Relaxed structures from a DFT study of an adatom of Pd on free-standing monolayer 1T-ZrS2

They can include metastable forms and reference structures, such as a clean host or a free molecule. Learned potentials proposed many of the starting structures, and made any amorphous part.

A slab (PdS72Zr36, charge +1, net moment 1 μB), relaxed in HSE06:
109
Lattice="22.0655 0 0 -11.0328 19.1093 0 0 0 19" pbc="T T F"
S 11.033 16.968 7.439
S 1.876 1.076 7.474
S 20.19 1.076 7.477
S 0 4.252 7.498
S 3.715 4.254 7.54
S 18.353 4.253 7.541
S -1.852 7.436 7.516
S 1.852 7.436 7.515
S -3.69 10.618 7.529
S 0 10.625 7.516
S 3.69 10.618 7.526
S -5.524 13.806 7.531
S -1.842 13.815 7.528
S 1.841 13.815 7.527
S 5.523 13.805 7.527
S 9.203 13.751 7.509
S 12.863 13.751 7.51
S -7.363 17.013 7.541
S 7.361 17.013 7.536
S 5.531 1.082 7.57
S 9.194 1.075 7.594
S 12.872 1.075 7.594
S 16.536 1.081 7.57
S 7.366 4.243 7.598
S 11.034 4.244 7.614
S 14.702 4.243 7.6
S 5.539 7.426 7.556
S 9.203 7.416 7.592
S 12.865 7.416 7.594
S 16.528 7.426 7.559
S 7.367 10.6 7.55
S 11.034 10.591 7.567
S 14.699 10.6 7.553
S -3.681 17.007 7.556
S -0.001 17.007 7.558
S 3.68 17.007 7.553
Zr 0 0.021 8.75
Zr -1.855 3.225 8.921
Zr 1.856 3.224 8.917
Zr 0.001 6.392 8.931
Zr -1.838 9.565 8.946
Zr 1.838 9.566 8.945
Zr 9.196 15.86 8.869
Zr 12.868 15.856 8.872
Zr 3.724 0.031 8.957
Zr 7.373 -0.001 9.019
Zr 11.034 0.002 9.015
Zr 14.694 -0.001 9.017
Zr 18.344 0.027 8.959
Zr 5.532 3.206 9.03
Zr 9.199 3.189 9.047
Zr 12.868 3.189 9.048
Zr 16.536 3.204 9.03
Zr -3.68 6.388 8.969
Zr 3.681 6.388 8.968
Zr 7.36 6.374 9.023
Zr 11.033 6.367 9.047
Zr 14.707 6.373 9.026
Zr 9.192 9.542 9.009
Zr 12.874 9.541 9.011
Zr -5.515 9.553 8.978
Zr 5.515 9.553 8.975
Zr -7.34 12.72 8.971
Zr -3.673 12.741 8.954
Zr 0 12.744 8.954
Zr 3.673 12.74 8.952
Zr 7.341 12.721 8.968
Zr 11.032 12.699 8.993
Zr -5.514 15.918 8.967
Zr -1.838 15.924 8.972
Zr 1.837 15.924 8.971
Zr 5.513 15.917 8.964
S 0.003 2.152 10.343
S 3.639 2.122 10.403
S 18.428 2.12 10.404
S -1.825 5.309 10.375
S 1.828 5.31 10.373
S 5.495 5.321 10.44
S 16.572 5.32 10.441
S -3.664 8.501 10.4
S 0.001 8.494 10.375
S 3.665 8.502 10.397
S 7.342 8.504 10.438
S 14.724 8.504 10.44
S -5.511 11.686 10.403
S -1.838 11.681 10.385
S 1.838 11.681 10.384
S 5.511 11.686 10.4
S 9.188 11.687 10.42
S 12.877 11.687 10.422
S -7.385 14.868 10.37
S -3.687 14.862 10.398
S 0 14.859 10.399
S 3.688 14.861 10.396
S 7.383 14.868 10.367
S 11.032 14.884 10.353
S -9.228 18.008 10.371
S -5.542 18.046 10.413
S -1.842 18.033 10.437
S 1.843 18.032 10.437
S 5.543 18.043 10.412
S 9.225 18.003 10.371
S 7.343 2.118 10.461
S 11.033 2.111 10.47
S 14.724 2.116 10.461
S 9.186 5.313 10.472
S 12.88 5.312 10.474
S 11.032 8.503 10.456
Pd 11.031 18.993 11.561

A slab (PdS72Zr36), relaxed in HSE06:
109
Lattice="22.0655 0 0 -11.0328 19.1093 0 0 0 19" pbc="T T F"
S 5.496 1.047 7.713
S 9.193 1.045 7.687
S 12.889 1.046 7.713
S 3.663 4.239 7.7
S 7.346 4.236 7.668
S 11.04 4.236 7.668
S 14.722 4.238 7.7
S -1.84 7.417 7.747
S 1.816 7.422 7.713
S 5.503 7.429 7.668
S 9.193 7.431 7.652
S 12.883 7.429 7.669
S 16.57 7.422 7.713
S -3.67 10.615 7.713
S -0.011 10.615 7.712
S 3.662 10.624 7.687
S 7.349 10.628 7.668
S 11.037 10.628 7.669
S 14.723 10.624 7.688
S -5.514 13.809 7.713
S -1.84 13.801 7.712
S 1.833 13.809 7.712
S 5.512 13.824 7.713
S 9.193 13.816 7.7
S 12.873 13.824 7.714
S -7.369 16.992 7.747
S -3.684 16.978 7.712
S 0.004 16.978 7.712
S 3.688 16.992 7.746
S 1.789 1.03 7.795
S 16.596 1.03 7.794
S -0.052 4.22 7.795
S 18.438 4.22 7.794
S 7.351 17.043 7.794
S 11.034 17.043 7.795
S 20.226 1.061 7.877
Zr 1.852 3.192 9.13
Zr 5.522 3.181 9.13
Zr 9.194 3.186 9.094
Zr 12.866 3.181 9.129
Zr 16.539 3.189 9.132
Zr 3.677 6.377 9.13
Zr 7.355 6.37 9.087
Zr 11.032 6.37 9.086
Zr 14.711 6.374 9.13
Zr -5.515 9.556 9.133
Zr 1.835 9.557 9.131
Zr 5.517 9.554 9.094
Zr 9.193 9.554 9.087
Zr 12.87 9.553 9.096
Zr -7.354 12.74 9.133
Zr -3.678 12.74 9.146
Zr -0.003 12.74 9.146
Zr 3.673 12.74 9.131
Zr 7.348 12.736 9.13
Zr 11.037 12.736 9.131
Zr -1.84 15.923 9.146
Zr 9.193 15.911 9.131
Zr -3.679 19.105 9.132
Zr -0.002 19.106 9.131
Zr 3.676 0.006 9.182
Zr 14.708 0.006 9.183
Zr 0.005 6.366 9.182
Zr 18.381 6.366 9.183
Zr -1.84 9.55 9.159
Zr -5.522 15.926 9.159
Zr 1.841 15.926 9.158
Zr 5.52 15.921 9.183
Zr 12.864 15.921 9.183
Zr 18.396 0.004 9.341
Zr 22.056 0.005 9.342
Zr 20.227 3.174 9.342
S 5.531 5.317 10.542
S 9.193 5.313 10.521
S 12.855 5.316 10.543
S 7.358 8.49 10.521
S 11.027 8.49 10.522
S 9.192 11.659 10.543
S 3.707 2.141 10.585
S 7.367 2.131 10.55
S 11.018 2.131 10.55
S 14.678 2.14 10.585
S 1.869 5.325 10.585
S 16.517 5.325 10.586
S -3.689 8.508 10.592
S 0.009 8.508 10.591
S 3.69 8.5 10.55
S 14.696 8.499 10.551
S -5.522 11.675 10.571
S -1.84 11.682 10.582
S 1.842 11.675 10.57
S 5.515 11.662 10.55
S 12.87 11.662 10.551
S -7.348 14.846 10.592
S 3.668 14.845 10.591
S 7.354 14.827 10.585
S 11.031 14.827 10.586
S -3.675 14.86 10.582
S -0.005 14.86 10.582
S -5.499 18.049 10.591
S 1.819 18.048 10.591
S -1.84 18.052 10.57
S 0.135 2.202 10.731
S 18.25 2.202 10.732
S -1.84 5.351 10.667
S 9.192 17.889 10.732
S -9.157 18.026 10.667
S 5.477 18.025 10.666
Pd 20.224 1.061 11.348

A slab (PdS72Zr36, charge -1, net moment 1 μB), relaxed in HSE06:
109
Lattice="22.0655 0 0 -11.0328 19.1093 0 0 0 19" pbc="T T F"
S 5.498 1.047 7.724
S 9.194 1.048 7.708
S 12.89 1.047 7.725
S 3.664 4.238 7.719
S 7.349 4.237 7.689
S 11.039 4.237 7.689
S 14.724 4.238 7.719
S 1.817 7.422 7.724
S 5.505 7.431 7.689
S 9.194 7.431 7.667
S 12.883 7.431 7.69
S 16.571 7.423 7.725
S -3.67 10.614 7.729
S -0.007 10.614 7.729
S 3.666 10.623 7.708
S 7.35 10.626 7.689
S 11.038 10.626 7.689
S 14.722 10.623 7.708
S -5.514 13.808 7.729
S -1.839 13.801 7.724
S 1.837 13.808 7.729
S 5.513 13.824 7.725
S 9.194 13.817 7.719
S 12.875 13.824 7.725
S -3.683 16.98 7.729
S 0.006 16.98 7.729
S 1.795 1.033 7.809
S 16.593 1.033 7.809
S -0.046 4.222 7.809
S 18.435 4.222 7.808
S -1.839 7.417 7.763
S -7.367 16.993 7.763
S 3.69 16.993 7.764
S 7.353 17.038 7.809
S 11.035 17.039 7.808
S 20.227 1.061 7.883
Zr 5.516 3.184 9.148
Zr 9.194 3.187 9.119
Zr 12.872 3.184 9.149
Zr 3.677 6.37 9.149
Zr 7.355 6.369 9.109
Zr 11.034 6.369 9.109
Zr 14.712 6.369 9.149
Zr 5.518 9.553 9.119
Zr 9.194 9.555 9.109
Zr 12.869 9.553 9.12
Zr 7.354 12.74 9.149
Zr 11.033 12.74 9.149
Zr 3.677 0.007 9.203
Zr 7.354 0.002 9.154
Zr 11.034 0.002 9.155
Zr 14.711 0.006 9.203
Zr 1.841 3.186 9.16
Zr 16.546 3.186 9.16
Zr 0.007 6.366 9.203
Zr 18.383 6.365 9.202
Zr -1.839 9.55 9.173
Zr 1.84 9.552 9.154
Zr 16.548 9.552 9.155
Zr -3.678 12.739 9.162
Zr 0.001 12.738 9.161
Zr 3.68 12.739 9.155
Zr 14.708 12.739 9.154
Zr -5.52 15.926 9.173
Zr -1.839 15.926 9.161
Zr 1.842 15.926 9.175
Zr 5.522 15.922 9.203
Zr 9.194 15.92 9.16
Zr 12.866 15.922 9.202
Zr 18.393 0.003 9.35
Zr 22.06 0.002 9.351
Zr 20.226 3.179 9.35
S 9.194 5.313 10.547
S 7.359 8.49 10.547
S 11.028 8.49 10.547
S 3.708 2.137 10.608
S 7.368 2.131 10.575
S 11.02 2.131 10.575
S 14.679 2.138 10.608
S 1.867 5.327 10.608
S 5.531 5.316 10.574
S 12.857 5.316 10.574
S 16.521 5.327 10.608
S -3.685 8.509 10.611
S 0.008 8.509 10.611
S 3.691 8.5 10.575
S 14.697 8.5 10.575
S -5.519 11.676 10.595
S -1.839 11.682 10.599
S 1.841 11.676 10.595
S 5.517 11.663 10.575
S 9.194 11.661 10.574
S 12.871 11.663 10.574
S -7.345 14.848 10.611
S 3.667 14.847 10.612
S 7.353 14.828 10.608
S 11.035 14.828 10.608
S -3.674 14.86 10.599
S -0.004 14.86 10.599
S -5.498 18.046 10.61
S 1.82 18.046 10.612
S -1.839 18.05 10.595
S -1.839 5.351 10.694
S -9.157 18.026 10.694
S 5.479 18.026 10.696
S 0.141 2.204 10.757
S 18.247 2.204 10.756
S 9.194 17.885 10.756
Pd 20.226 1.061 11.333

A slab (PdS72Zr36, charge +2, net moment 2 μB), relaxed in rev-vdW-DF2:
109
Lattice="21.9866 0 0 -10.9933 19.041 0 0 0 19" pbc="T T F"
S 1.799 1.035 7.742
S 16.525 1.036 7.741
S 5.485 1.065 7.713
S 9.162 1.066 7.698
S 12.838 1.064 7.712
S -0.036 4.214 7.742
S 3.679 4.24 7.7
S 7.327 4.236 7.717
S 10.997 4.235 7.716
S 14.645 4.24 7.699
S 18.36 4.214 7.741
S -1.831 7.39 7.717
S 1.833 7.392 7.713
S 5.499 7.401 7.717
S 9.162 7.405 7.723
S 12.825 7.401 7.716
S 16.491 7.392 7.712
S -3.661 10.572 7.691
S -0.001 10.572 7.691
S 3.672 10.575 7.698
S 7.334 10.579 7.716
S 10.99 10.579 7.716
S 14.653 10.575 7.698
S 9.162 13.736 7.699
S -5.5 13.758 7.691
S -1.831 13.752 7.683
S 1.838 13.758 7.691
S 5.509 13.759 7.712
S 12.815 13.76 7.712
S -7.341 16.934 7.717
S -3.671 16.927 7.691
S 0.008 16.927 7.691
S 3.679 16.934 7.716
S 7.327 16.967 7.741
S 10.997 16.967 7.741
S 20.155 1.058 7.803
Zr 1.877 3.199 9.101
Zr 16.447 3.199 9.101
Zr -5.492 9.53 9.141
Zr 1.83 9.53 9.142
Zr -7.318 12.693 9.141
Zr -3.66 12.696 9.137
Zr -0.002 12.696 9.137
Zr 3.656 12.693 9.141
Zr 9.162 15.816 9.1
Zr -1.831 15.865 9.137
Zr -3.658 19.034 9.142
Zr -0.005 19.034 9.141
Zr 3.681 -0.001 9.176
Zr 14.643 -0.002 9.175
Zr -1.831 3.19 9.24
Zr 5.518 3.17 9.185
Zr 9.162 3.176 9.161
Zr 12.806 3.17 9.184
Zr 7.334 6.35 9.18
Zr -3.669 6.362 9.175
Zr 0.007 6.362 9.176
Zr 3.672 6.367 9.185
Zr 10.99 6.35 9.18
Zr 14.652 6.367 9.184
Zr -1.831 9.525 9.152
Zr 5.499 9.52 9.161
Zr 9.162 9.516 9.18
Zr 12.825 9.52 9.16
Zr 7.315 12.679 9.184
Zr 11.008 12.678 9.184
Zr -9.151 15.855 9.175
Zr -5.493 15.866 9.152
Zr 1.83 15.866 9.152
Zr 5.488 15.856 9.175
Zr -10.979 19.034 9.241
Zr 7.317 19.034 9.241
S 3.663 2.125 10.612
S 7.335 2.104 10.617
S 10.989 2.104 10.616
S 14.661 2.125 10.611
S 1.84 5.283 10.612
S 5.497 5.289 10.625
S 9.162 5.283 10.625
S 12.828 5.289 10.625
S 16.485 5.283 10.611
S -3.665 8.471 10.612
S 0.002 8.472 10.612
S 3.658 8.474 10.617
S 7.324 8.467 10.626
S 11 8.466 10.625
S 14.666 8.474 10.616
S -5.492 11.639 10.596
S -1.831 11.641 10.595
S 1.829 11.639 10.596
S 5.485 11.638 10.616
S 9.162 11.638 10.625
S 12.839 11.638 10.616
S -7.322 14.805 10.612
S -3.659 14.808 10.595
S -0.003 14.808 10.595
S 3.659 14.805 10.612
S 7.339 14.808 10.611
S 10.985 14.808 10.611
S -5.488 17.981 10.612
S -1.831 17.979 10.596
S 1.825 17.981 10.612
S 0.129 2.191 10.729
S 18.195 2.19 10.729
S -1.832 5.299 10.655
S 9.162 17.835 10.729
S -9.152 17.979 10.656
S 5.489 17.978 10.655
Pd 20.156 1.058 11.317

A slab (PdS72Zr36, charge +1, net moment 1 μB), relaxed in rev-vdW-DF2:
109
Lattice="21.9866 0 0 -10.9933 19.041 0 0 0 19" pbc="T T F"
S 9.16 1.05 7.679
S 5.477 1.051 7.704
S 12.843 1.051 7.701
S 3.66 4.229 7.691
S 7.32 4.225 7.675
S 10.999 4.224 7.672
S 14.66 4.229 7.689
S -1.833 7.388 7.727
S 1.817 7.392 7.704
S 5.486 7.401 7.675
S 9.158 7.404 7.663
S 12.833 7.402 7.672
S 16.505 7.392 7.701
S -3.658 10.575 7.692
S -0.007 10.574 7.692
S 3.657 10.581 7.68
S 7.325 10.587 7.673
S 10.994 10.587 7.672
S 14.665 10.583 7.677
S -5.497 13.76 7.692
S -1.833 13.752 7.688
S 1.831 13.759 7.692
S 5.499 13.771 7.702
S 9.161 13.755 7.689
S 12.822 13.772 7.702
S -7.344 16.933 7.727
S -3.672 16.921 7.692
S 0.006 16.92 7.691
S 3.678 16.933 7.725
S 1.789 1.028 7.765
S 16.532 1.029 7.762
S 20.154 1.057 7.837
S -0.047 4.209 7.764
S 18.369 4.208 7.763
S 7.325 16.976 7.762
S 10.997 16.977 7.763
Zr 1.857 3.188 9.12
Zr 9.161 3.176 9.118
Zr 16.465 3.186 9.119
Zr 7.332 6.348 9.121
Zr 10.992 6.349 9.115
Zr -5.496 9.525 9.134
Zr 1.829 9.525 9.137
Zr 5.498 9.519 9.119
Zr 9.162 9.518 9.117
Zr 12.824 9.519 9.115
Zr -7.325 12.693 9.135
Zr -3.664 12.695 9.141
Zr -0.003 12.695 9.142
Zr 3.659 12.693 9.135
Zr 9.16 15.839 9.119
Zr -1.833 15.865 9.142
Zr -3.662 19.036 9.137
Zr -0.004 19.037 9.134
Zr 3.672 0.003 9.186
Zr 14.648 0.002 9.183
Zr 5.509 3.169 9.155
Zr 12.814 3.17 9.151
Zr 0.006 6.352 9.185
Zr 3.667 6.359 9.155
Zr 14.656 6.357 9.151
Zr 18.315 6.353 9.185
Zr -1.833 9.519 9.156
Zr 7.32 12.685 9.152
Zr 11.002 12.687 9.152
Zr -5.499 15.868 9.156
Zr 1.832 15.867 9.155
Zr 5.494 15.859 9.183
Zr 12.826 15.858 9.185
Zr -1.834 3.178 9.298
Zr -10.991 19.037 9.299
Zr 7.325 19.039 9.297
S 3.682 2.131 10.612
S 7.34 2.116 10.589
S 10.982 2.116 10.587
S 14.638 2.13 10.609
S 1.853 5.296 10.612
S 5.506 5.295 10.588
S 9.161 5.29 10.57
S 12.813 5.295 10.584
S 16.466 5.299 10.609
S -3.673 8.476 10.612
S 0.006 8.476 10.614
S 3.67 8.472 10.589
S 7.33 8.462 10.571
S 10.991 8.461 10.569
S 14.65 8.472 10.586
S -5.499 11.635 10.591
S -1.833 11.641 10.598
S 1.832 11.636 10.592
S 5.491 11.626 10.588
S 9.16 11.622 10.585
S 12.83 11.625 10.586
S -7.321 14.796 10.613
S -3.661 14.807 10.598
S -0.005 14.807 10.598
S 3.655 14.797 10.612
S 7.332 14.786 10.61
S 10.989 14.784 10.61
S -5.482 17.981 10.614
S -1.832 17.984 10.592
S 1.816 17.982 10.612
S 0.136 2.194 10.746
S 18.18 2.197 10.749
S -1.834 5.316 10.677
S 9.16 17.82 10.748
S -9.139 17.969 10.678
S 5.472 17.969 10.675
Pd 20.15 1.057 11.337

A slab (PdS72Zr36), relaxed in rev-vdW-DF2:
109
Lattice="21.9866 0 0 -10.9933 19.041 0 0 0 19" pbc="T T F"
S 9.162 7.405 7.64
S 5.476 1.042 7.707
S 9.161 1.04 7.679
S 12.846 1.042 7.707
S 3.651 4.223 7.695
S 7.32 4.219 7.659
S 11.003 4.219 7.659
S 14.672 4.223 7.695
S -1.832 7.39 7.744
S 1.808 7.394 7.708
S 5.482 7.403 7.659
S 12.841 7.403 7.659
S 16.514 7.394 7.708
S -3.655 10.577 7.706
S -0.009 10.577 7.706
S 3.649 10.587 7.68
S 7.323 10.592 7.659
S 10.999 10.592 7.659
S 14.673 10.587 7.68
S -5.492 13.76 7.706
S -1.832 13.751 7.705
S 1.828 13.759 7.706
S 5.493 13.778 7.708
S 9.161 13.767 7.695
S 12.829 13.777 7.708
S -7.341 16.932 7.743
S -3.669 16.917 7.706
S 0.005 16.918 7.706
S 3.677 16.932 7.743
S 1.785 1.025 7.789
S 16.537 1.025 7.788
S -0.052 4.206 7.789
S 18.375 4.206 7.789
S 7.325 16.982 7.789
S 10.998 16.982 7.789
S 20.155 1.058 7.873
Zr 7.331 -0.002 9.145
Zr 10.992 -0.002 9.146
Zr 1.841 3.178 9.147
Zr 5.501 3.17 9.143
Zr 9.162 3.175 9.104
Zr 12.823 3.171 9.143
Zr 16.484 3.177 9.148
Zr 7.33 6.347 9.093
Zr 10.993 6.347 9.093
Zr 3.664 6.351 9.143
Zr 14.659 6.35 9.144
Zr -5.496 9.522 9.146
Zr 1.832 9.523 9.146
Zr 5.499 9.519 9.105
Zr 9.161 9.52 9.093
Zr 12.824 9.519 9.104
Zr -7.326 12.693 9.146
Zr 3.663 12.693 9.145
Zr 7.325 12.693 9.143
Zr 10.997 12.692 9.144
Zr 9.162 15.858 9.147
Zr 3.669 0.006 9.201
Zr 14.654 0.006 9.2
Zr 0.008 6.348 9.201
Zr 18.315 6.347 9.201
Zr -1.832 9.517 9.171
Zr -3.663 12.694 9.159
Zr -0.001 12.694 9.159
Zr -5.499 15.869 9.171
Zr -1.832 15.866 9.159
Zr 1.835 15.869 9.17
Zr 5.5 15.861 9.201
Zr 12.822 15.86 9.2
Zr -0.001 0.001 9.349
Zr 18.326 0.001 9.346
Zr -1.831 3.171 9.349
S 9.161 5.295 10.549
S 7.335 8.459 10.549
S 10.988 8.459 10.549
S 3.699 2.133 10.62
S 7.344 2.124 10.581
S 10.979 2.124 10.581
S 14.624 2.133 10.62
S 1.865 5.31 10.621
S 5.515 5.299 10.573
S 12.808 5.299 10.574
S 16.458 5.31 10.621
S -3.675 8.48 10.626
S 0.01 8.48 10.626
S 3.679 8.471 10.582
S 14.643 8.471 10.582
S -5.5 11.634 10.603
S -1.832 11.641 10.615
S 1.836 11.634 10.603
S 5.497 11.619 10.582
S 9.161 11.615 10.574
S 12.826 11.619 10.582
S -7.318 14.792 10.626
S -3.66 14.807 10.615
S -0.004 14.807 10.615
S 3.654 14.792 10.625
S 7.327 14.771 10.62
S 10.995 14.771 10.62
S -5.476 17.983 10.626
S -1.832 17.988 10.603
S 1.812 17.983 10.625
S -1.832 5.33 10.701
S -9.125 17.962 10.701
S 5.461 17.963 10.701
S 0.149 2.201 10.772
S 18.174 2.2 10.772
S 9.161 17.812 10.771
Pd 20.155 1.058 11.36
